Calculated properties

Li4Al2Ti5Nb4O25 (No. 1)
functional: r2SCAN
shear modulus: 69 GPa
Young's modulus E: 181 GPa

VBe2C2 (P-3m1)
functional: r2SCAN
shear modulus: 230 GPa
Young's modulus E: 522 GPa

Cu2SeS (P4/nmm)
functional: r2SCAN
shear modulus: 10 GPa
Young's modulus E: 27 GPa

KNaLiAs (No. 160)
functional: PBEsol
shear modulus: 12 GPa
Young's modulus E: 28 GPa

TeO2 (No. 19)
functional: r2SCAN+rVV10
shear modulus: 34 GPa
Young's modulus E: 76 GPa
lab value: TeO2 (P41212): Young's modulus 45 GPa; TeO2 (tetragonal, P41212): shear modulus 20.15 GPa (298 K, Hill average from single-crystal constants, ultrasonic pulse)

GaSiCN (R3m)
functional: r2SCAN
shear modulus: 154 GPa
Young's modulus E: 372 GPa

In4Se5 (No. 87)
functional: r2SCAN
shear modulus: 28 GPa
Young's modulus E: 71 GPa

InSn4Sb7 (No. 164)
functional: r2SCAN+rVV10
shear modulus: 32 GPa
Young's modulus E: 81 GPa